DFT results

[r2SCAN0] Cs2Zn2AsP (space group P-6m2): calculated min. direct gap = 1.988 eV, median ħω of optical transitions = 5.361 eV
[DFT (PBEsol)] Ca3YNP2 (space group Immm): m_e* = 0.24 m0